DFT results

[DFT-HSE06] SrB₂PtO₆ (space group R3̄): calculated minimum vertical band gap = 4.228 eV
[DFT-HSE06] AlCo₂Lu₂ (space group Immm): ΔE_f = -0.18 eV/atom
[DFT-PBEsol] Zn₄PtHf (space group P6/mmm) (remark: without LO-TO splitting): highest-frequency Γ mode without LO–TO splitting = 230 1/cm
[DFT-r2SCAN] Ag₂PtSc (space group P4/mmm), at 10 GPa: lowest optical-branch frequency at the BZ center (negative for an imaginary mode) = 99.44 1/cm
[MACE-MPA-0 (machine-learned potential)] ZnCaBa₂O₄ (space group Cmmm): maximum zone-centre phonon frequency ω_max of the modelled cell = 441.0 1/cm
[r2SCAN+SOC] PtRhHf (space group Imm2): ΔE_f = -0.83 eV/atom
[DFT-PBEsol] Sr2In2O5 (space group P4/mmm) (remark: doubtful): mean clamped-ion dielectric constant = 4.890, polarization-averaged long-wavelength refractive index = 2.211
[DFT-PBEsol] AgKF₂ (space group P6₃/mmc), +3% biaxial strain in the (11-20) plane: energy relative to the unstrained structure = 5.480 meV atom⁻¹, ⟨σ_∥⟩ (tension positive) = 1.846 GPa
[DFT-HSE06] BiCuSrF (space group P4/nmm): ΔE_f = -1.69 eV/atom
[MS0] YFrSe₂ (space group R3̄m): ΔE_f = -1.87 eV/atom
[DFT-r2SCAN] YLiRb₂I₆ (space group Fm3̄m): lowest optical-branch frequency at the BZ center (negative for an imaginary mode) = -27.52 1/cm
[BEEF-vdW] ordered La₃As₁.₅P₀.₅ (space group Cm): volume = 33.4 Å3/atom
[DFT-HSE06] Li2MgCdBiSb (space group Pmm2), +3.6% shear strain between [001] and [100] (remark: without LO-TO splitting): highest-frequency Γ mode without LO–TO splitting = 312 1/cm
[DFT-HSE06] TiRh5 (space group Cmmm): volume = 13.7 Å3/atom
[PET-OMat-S+D3(BJ) (machine-learned potential)] Ti₂Si₅C₇ (space group R3m): lowest optical-branch frequency at the BZ center (negative for an imaginary mode) = 60.28 1/cm
[DFT-r2SCAN] Zn₅CdSe₂Te₄ (space group P3m1): electron effective mass = 0.13 m_e